With VASP (PBE), we obtain for the TiN gate on 2.4 nm HfO₂ with a 0.5 nm SiO₂ interfacial layer and an oxygen plane incorporating 2 C and 1 N a threshold voltage of 0.269 V, a log10 of the gate leakage of -5.30 A/cm², a channel charge of 6.99 10¹²/cm² and an effective work function of 4.47 eV.